First-principles data

HSE06 ΔSCF on r2SCAN+rVV10 geometries predicts that an N atom (bonded to 2 C and Al) of intact adsorbed Al(NMe2)3 on a-SiO$_2$ (4.1 OH/nm²) (surface coverage 0.69 nm⁻²) (remark: not checked against measurements; one small patch, and a learned potential made the glass; the surface is metastable, as it has a lower form; at best metastable, as a reacted form is lower) has a N 1s BE shift referenced to N with 2 C and one Al as bonded neighbours in Al(NMe2)3 vapour of -0.10 eV.